* Ti3ZnN (space group P63/mmc), neutral nitrogen-on-zinc antisite, cell size N_atoms = 30: DFT-HSE06 D(E) averaged from about 0.4 eV below to about 0.4 eV above EF 0.329 states/eV per atom
* CaMgNiGe2 (space group I-4m2), neutral oxygen interstitial defect, cell size N_atoms = 25: DFT-r2SCAN D(E) averaged from about 0.4 eV below to about 0.4 eV above EF 0.416 states/eV per atom
* Ca4Au3Sb (space group I4/mmm), silver dopant on a gold site (14-fold site), 1 of 12 replaced: DFT-PBEsol D(E) averaged from about 0.4 eV below to about 0.4 eV above EF 0.461 states/eV per atom
* Sc6InGa (space group P4/mmm), lithium dopant on a gallium site, 1 of 4 replaced: DFT-PBEsol D(E) averaged from about 0.4 eV below to about 0.4 eV above EF 1.390 states/eV per atom
* TaNbCu2Al2 (space group Amm2), neutral Nb vacancy, 36-atom cell: vdW-DF3-opt1 (remark: doubtful: the average over energy may be far from the value at the Fermi level itself, and can even change the other way) D(E) averaged from about 0.4 eV below to about 0.4 eV above EF 0.604 states/eV per atom
* Nb2CN (space group P-6m2): HSE03 D(E) averaged from about 0.4 eV below to about 0.4 eV above EF 0.341 states/eV per atom
* La4GeSb (space group P21/m): MS-B86bl D(E) averaged from about 0.4 eV below to about 0.4 eV above EF 1.117 states/eV per atom
* YPt3Ga3 (space group R-3), Gd substituting for Y, 1 in 4: DFT-PBEsol D(E) averaged from about 0.4 eV below to about 0.4 eV above EF 0.264 states/eV per atom, spin polarization ratio near the Fermi energy -0.92 %, net spin magnetic moment per cell 7.046 μ_B, largest atomic spin magnetic moment 6.963 μ_B
* Ir5Co9 (space group P3m1), nickel dopant on an iridium site (site 5 of 5), 6.67% Ni doping: DFT-r2SCAN D(E) averaged from about 0.4 eV below to about 0.4 eV above EF 0.866 states/eV per atom, spin polarization ratio near the Fermi energy -34.34 %, net spin magnetic moment per cell 58.13 μ_B, largest atomic spin magnetic moment 2.025 μ_B
* Ir2Si (space group Pnma): vdW-DF3-opt2 D(E) averaged from about 0.4 eV below to about 0.4 eV above EF 0.493 states/eV per atom
* A15 Ta3Au (space group Pm-3n), Bi substituting for Ta, 1 in 24: SG4 D(E) averaged from about 0.4 eV below to about 0.4 eV above EF 0.973 states/eV per atom
* Ti6Ru7Al16 (space group Fm-3m), neutral Ru vacancy (site 2 of 2), 29-atom cell: LAK D(E) averaged from about 0.4 eV below to about 0.4 eV above EF 0.629 states/eV per atom